Compound; Case; Theory; Remark; Oxygen 1s core-level binding energy minus its mean value in the film without defects [eV]
low-density non-crystalline InGaZnO4 (mass density 5.24 g/cm³); "O atom (of a hydroxyl; neighbours Zn at 1.97 Å (which has 4 O), In at 2.22 Å (5 O), In at 2.46 Å (3 O); H at 0.975 Å; 0.97 Å from the defect) at interstitial H (charge -1; as a hydroxyl; nearest metals Zn at 2.5 Å, In at 2.5 Å, In at 2.6 Å, Zn at 2.6 Å and In at 3.6 Å)"; LAK ΔSCF on r2SCAN geometries; "a learned potential made the glass; metals trap two of the electrons, and in HSE06 such forms are almost never as stable as charge +1; includes a lasting rearrangement of the glass; without the cell's charged background, about 0.2 eV higher per unit of positive charge"; 1.18